First-principles data

Task: estimate the DFT (r2SCAN) result for In4Ga2P3As3 (Pm).
Answer: lattice parameter along the a axis 7.178 Å, b lattice parameter 4.137 Å and c 10.16 Å

Q: What does DFT (r2SCAN) give for As$_{\mathrm{Te}}$ in stannite Cu$_{2}$CdSiTe$_{4}$ (I-42m) (1 in 16)?
A: The lattice parameter along the a axis is 6.099 Å, the c is 11.86 Å, the average distance from the dopant site to its 4 nearest neighbors is 2.419 Å and the change in cell volume per atom is -1.562 %.

Q: What does DFT (r2SCAN) give for Ca2PdAu (Cmmm)?
A: The lattice parameter along the a axis is 5.048 Å, the b lattice parameter is 5.052 Å, the c is 7.067 Å, the ρ is 7.067 g cm⁻³, the average distance from each atom to its closest neighbor is 3.067 Å and the average distance from Pd to its 8 nearest neighbors is 3.053 Å.

Q: What does DFT (r2SCAN) give for Zn substituting for Cu in BaCu2Al3 (Cmcm) (1 in 8)?
A: The lattice parameter along the a axis is 10.92 Å, the b lattice parameter is 8.171 Å, the c is 5.173 Å, the average distance from the dopant site to its 8 nearest neighbors is 2.611 Å and the change in cell volume per atom is 0.924 %.

Q: What does DFT (PBEsol) give for CuZn2P2O8 (P-1)?
A: The lattice parameter along the a axis is 4.859 Å, the b lattice parameter is 5.216 Å and the c is 6.501 Å.

Task: estimate the DFT (r2SCAN) result for In$_{\mathrm{Zn}}$ in Ag-Zn-Ga compound Ag$_{9}$Zn$_{2}$Ga (P4/mmm) (1 in 4) (remark: doubtful: the k-mesh, or the interpolation on it, may be too coarse).
Answer: lattice parameter along the a axis 4.104 Å and c 12.08 Å

Task: estimate the rVV10 result for Zn$_{\mathrm{Hf}}$ (10-fold site) in hafnium telluride (Hf$_{3}$Te$_{2}$) (I4/mmm) (1 in 15).
Answer: lattice parameter along the a axis 3.713 Å, c 18.43 Å, average distance from the dopant site to its 10 nearest neighbors 3.063 Å and change in cell volume per atom -0.844 %

Q: What does DFT (PBEsol) give for Ta$_{\mathrm{Mo}}$ in Nb-Mo-Pt compound NbMo$_{2}$Pt (P4$_{2}$/mmc) (1 in 16)?
A: The lattice parameter along the a axis is 5.014 Å, the c is 5.038 Å, the average distance from the dopant site to its 14 nearest neighbors is 2.934 Å and the change in cell volume per atom is 0.511 %.

Q: What does DFT (r2SCAN) give for Pt$_{\mathrm{Zn}}$ in stannite-type Cu$_{2}$ZnGeTe$_{4}$ (1 in 4)?
A: The lattice parameter along the a axis is 6.017 Å, the c is 11.96 Å, the average distance from the dopant site to its 4 nearest neighbors is 2.597 Å and the change in cell volume per atom is -0.544 %.

Task: estimate the DFT (PBEsol) result for a thin film exposing the (100) face of rubidium copper fluoride (RbCuF$_{3}$) (about 12 Å thick).
Answer: lattice parameter along the a axis 5.888 Å, b lattice parameter 7.943 Å, average distance from each atom to its closest neighbor 2.063 Å and vertical height h between the lowest and highest atoms 11.30 Å

Q: What does DFT (r2SCAN) give for MgCu2O4 (I41/amd)?
A: The lattice parameter along the a axis is 5.409 Å and the c is 10.76 Å.

Task: estimate the DFT (r2SCAN) result for Ga$_{\mathrm{Ni}}$ in nickel silicide (NiSi) (Pmmn) (1 in 16) (remark: doubtful: the k-mesh, or the interpolation on it, may be too coarse).
Answer: lattice parameter along the a axis 2.970 Å and b lattice parameter 3.325 Å

Q: What does DFT (r2SCAN) give for Ga$_{\mathrm{Mg}}$ in magnesium titanium oxide (Mg$_{6}$TiO$_{8}$) (Fm-3m) (1 in 24)?
A: The lattice parameter along the a axis is 8.423 Å, the average distance from the dopant site to its 6 nearest neighbors is 2.037 Å and the change in cell volume per atom is -0.149 %.

Task: estimate the hybrid DFT (HSE06) result for cesium arsenide (Cs$_{2}$As$_{3}$) (Fmmm).
Answer: lattice parameter along the a axis 9.796 Å, b lattice parameter 10.55 Å, c 15.91 Å, ρ 3.964 g cm⁻³, average distance from each atom to its closest neighbor 2.941 Å and average distance from As to its 2 nearest neighbors 2.380 Å

Q: What does DFT (r2SCAN) give for Cd$_{\mathrm{Ga}}$ (next to 1 Ga, 1 S and 2 Te) in a sheet of Ga2 S1 Te1 (1 in 16)?
A: The lattice parameter along the a axis is 3.789 Å, the b lattice parameter is 6.708 Å, the vertical height h between the lowest and highest atoms is 5.493 Å, the average distance from the dopant site to its 4 nearest neighbors is 2.702 Å and the per-atom area change ΔA/A$_{0}$ is -0.820 %.

Task: estimate the DFT (PBEsol) result for Mn$_{\mathrm{Rh}}$ in Mg-Zr-Ru-Rh compound MgZrRuRh (F-43m) (1 in 8).
Answer: lattice parameter along the a axis 6.325 Å, average distance from the dopant site to its 8 nearest neighbors 2.774 Å and change in cell volume per atom 0.370 %